Simulation summary

Crystal; Space group; Case; Theory; Remark; Result
the gas-phase dissociative electron attachment e⁻ + ZrFCl3 → ZrCl3⁻ + F; -; -; PBE0-D3(BJ)//ωB97X-D3(BJ); "not checked against measurements; a ground state's spin is unsure"; thermodynamic energy threshold E_thr at 0 K 5.08 eV
gas-phase dissociative ionization e⁻ + InHEt2 → InEt2⁺ + H + 2 e⁻; -; -; CCSD(T)//ωB97X-D3(BJ); not checked against measurements; thermodynamic energy threshold E_thr at 0 K 8.69 eV
cubic platinum dialuminide; Fm-3m, #225; off-stoichiometric, +0.2 at.% Al; r2SCAN + transition-state theory with r2SCAN vibrations; "this method missed its lab check on diffusion in compounds; a lower path may exist"; "activation energy for net-transport (not tracer) diffusion of Pt at 300 °C 3.90 eV; log₁₀ of the Pt diffusivity for net mass transport (not the tracer diffusivity) in cm²/s at 100 °C -49.6; log₁₀ of the Pt diffusivity for net mass transport (not the tracer diffusivity) in cm²/s at 300 °C -34.3; log₁₀ of the Pt diffusivity for net mass transport (not the tracer diffusivity) in cm²/s at 400 °C -29.0; pre-exponential factor of the net-transport (not tracer) diffusion coefficient of Pt 1 cm²/s; activation volume describing the pressure dependence of the net-transport, non-tracer diffusivity of Pt -0.51 atomic volumes"
aqueous cleavage of the Si-O bond of SiF3-OAs(OH)2 (a cluster model of arsenic-doped oxide) by HF with H3O⁺; -; 3 extra explicit H2O, [preassociated etchant] = 1 M, associative alternative to the lowest-energy path found; ωB97M-V/SMD//B3LYP-D4; this method missed its lab check; Gibbs free energy barrier at 25 °C (largest rise from the reactants or any preceding minimum) 33.1 kJ/mol
Sc-site Cl at the [001] symmetric tilt Σ5 (210) boundary in the L1₂ intermetallic Al3Sc; -; one impurity atom per 1.12 nm²; DFT-PBEsol; not checked against measurements; solute-induced change in the work of separation per solute atom in the Rice-Wang model, lowest-energy site on either fracture surface (negative = embrittling) -2.70 eV
gaseous Ag(dmae); -; dmae: 2-dimethylaminoethoxo; PBE0-D3(BJ); -; "dipole moment μ 5.04 D; E_HOMO -5.55 eV; theoretical frontier orbital energy gap 3.49 eV; zero-point correction 375.7 kJ/mol; S° at T = 298 K 392 J/(mol K); harmonic wavenumber of the most intense infrared absorption 2978 cm⁻¹"
tetragonal rutile tin(IV) oxide; -; point defect Si_{i}; r2SCAN with HSE06 band edges + a hydrogenic model with r2SCAN's band mass; "a lower state may be missing; the host's gap may be too narrow"; "transition level ε(0/+1) measured from the VBM 2.83 eV; donor ionization energy (0/+1) 0.02 eV"
gas-phase bond fission of BHBr yielding BH + Br; -; -; r2SCAN-D4//ωB97X-D3(BJ); not checked against measurements; D_0 4.21 eV
gas-phase reaction TaBr5 + CH3OH → Ta(CH3O)Br4 + HBr; -; -; ωB97X-D3(BJ); -; "Ta–Br interatomic distance for the bond that reacts in the first reactant 2.46 Å; MBO of the reacting Ta–Br bond in reactant 1 1.15; q_Hirshfeld(Ta) in the first reactant 0.48 e; second reactant's reacting H–O bond length 0.96 Å; MBO of the reacting H–O bond in reactant 2 0.98"
GaN; P63mc; ordered alloy with Al on 1 of 4 Ga sites, wurtzite structure, neutral Ga3AlN4 cell of symmetry P3m1, Al fills whole (0001) planes; RPBE; -; "mean a-axis lattice parameter in terms of the host cell 3.219 Å; average lattice parameter c referred to the host unit cell 5.232 Å"
amorphous 1:3:6 indium-gallium-zinc oxide; -; "Zn atom (neighbours O at 1.88, 1.88 and 1.90 Å; nearest metal Zn at 2.80 Å; 1.69 Å from the defect) at an O vacancy holding one H (charge 0; as H on metal; the missing O was bonded to 1 Ga and 3 Zn; nearest metals Zn at 1.6 Å, Zn at 1.7 Å, Zn at 1.8 Å, Zn at 3.5 Å and Zn at 3.5 Å)"; HSE06 on r2SCAN geometries; "a learned potential made the glass; this form is never the stable one in HSE06"; "s contribution to the local spin moment in the PAW sphere -0.001 electrons; p-electron spin moment of the atom within its PAW sphere 0.008 electrons; on-site d spin population (PAW sphere) 0.012 electrons"
gas-phase ion-pair formation e⁻ + ScH(NHMe)2 → ScH(NHMe)⁻ + NHMe⁺ (rearranged) + e⁻; -; -; PBE0-D3(BJ)//ωB97X-D3(BJ); not checked against measurements; thermodynamic energy threshold E_thr at 0 K 9.43 eV
SiCl2CH3* dissociation to CH3* + SiCl2* on NiSi2(111)-Si; -; -; RPBE//rev-vdW-DF2; -; transition-state energy relative to the adsorbed reactant 1.90 eV
clean Mo(110) surface; -; "bis(tert-butylimido)bis(dimethylamido)molybdenum adsorbed on a full inhibitor layer of 3-hexyne (bound by hexyne → C6H9* + ½ H2; 3.3 per nm²), cell footprint 1.54 nm²"; r2SCAN+rVV10; not checked against measurements; non-dissociative adsorption energy (negative if bound) -0.80 eV
gaseous MoCpBr; -; name: bromo(cyclopentadienyl)molybdenum; binary-encounter-Bethe (BEB) theory on Hartree-Fock orbitals with an ωB97M-V threshold; "not checked against measurements; Hartree-Fock's electronic state may differ from DFT's"; "σ_ion (total, electron impact, 8 eV) 0.156 Å²; σ_ion (total, electron impact, 10 eV) 0.544 Å²; σ_ion (total, electron impact, 12 eV) 1.93 Å²; σ_ion (total, electron impact, 15 eV) 4.52 Å²; σ_ion (total, electron impact, 20 eV) 8.81 Å²; σ_ion (total, electron impact, 30 eV) 14.6 Å²"
rearranged form of bare β-Si3N4(0001); -; recoil ejection of N from the surface, one trajectory with 11.79 eV imparted along the outward normal to N lying 0.46 Å below the uppermost atom and held to the surface by 3 N-Si bonds, 1.50 nm² surface cell at 0 K; r2SCAN molecular dynamics; -; displacement of N along the outward surface normal after 67.49 fs 3.54 Å